Y3RuGa3Ge2 (space group P-62m), (10-10) surface, 11.9 Å film by WC → work function 2.81 eV